PET-MAD-S 1.6 (machine-learned potential) gives trigonal Zn₇MgSSe₇ (space group No. 156) a wavenumber of the lowest-lying optical phonon at the Brillouin zone centre (negative if imaginary) of 24.25 cm-1.
GGA-PBEsol predicts that Ti2Pt2Ni2InAl (space group P-4m2) (+1% uniaxial strain along [001], other dimensions held) has a wavenumber of the lowest-lying optical phonon at the Brillouin zone centre (negative if imaginary) of 64.61 cm-1.
MACE-MPA-0 (machine-learned potential) gives TiMo2Co (space group Imm2) a wavenumber of the lowest-lying optical phonon at the Brillouin zone centre (negative if imaginary) of 113.3 cm-1.
GGA-PBEsol predicts that LaTi2Ir3 (space group P4/mmm) has a wavenumber of the lowest-lying optical phonon at the Brillouin zone centre (negative if imaginary) of 71.67 cm-1.
r²SCAN gives cubic MgO₂ (magnesium dioxide) (space group No. 205) (uniaxial strain ∥ [001]: +1.5%) a wavenumber of the lowest-lying optical phonon at the Brillouin zone centre (negative if imaginary) of 223.4 cm-1.
GGA-PBEsol predicts that rhombohedral FeV₃Nb₂ (space group No. 166) (under biaxial strain of -3% in the (0001) plane) has a wavenumber of the lowest-lying optical phonon at the Brillouin zone centre (negative if imaginary) of 168.2 cm-1.
HSE gives trigonal SrRbSbCl₆ (space group No. 149) (keeping the RbCaSbCl₆ lattice) a wavenumber of the lowest-lying optical phonon at the Brillouin zone centre (negative if imaginary) of 17.64 cm-1.
HSEsol predicts that cubic SnNiPdZr (space group No. 216) has a wavenumber of the lowest-lying optical phonon at the Brillouin zone centre (negative if imaginary) of 88.67 cm-1.